{"formula": "ordered Sc₂Hf₀.₅Ti₀.₅Ir₃", "sg": "C2/m", "case": "(100) biaxial strain, ε = +1%", "xc": "PET-OMat-S (machine-learned potential)", "volume [Å3/atom]": 16.9}
{"formula": "Ba₂TaO₄", "sg": "I4/mmm", "case": "pressurized to 2 GPa", "xc": "r2SCAN+rVV10", "volume [Å3/atom]": 15.6}